| compound | space group | case | method | result |
|---|---|---|---|---|
| Sc3In3TiSe8 | R-3m | - | PBEsol | bulk modulus B 42 GPa |
| Nb3B4 | Immm | +3.6% uniaxial strain along [100] | optB88-vdW | density of states within about 0.2 eV of the Fermi energy 0.299 states/eV per atom |
| Sr2BiTaO6 | Amm2 | - | rSCAN | theoretical energy gap 3.65 eV |
| Cs2K2ZnBi2 | R-3m | - | N12 | volume per atom 50.5 Å³ per atom |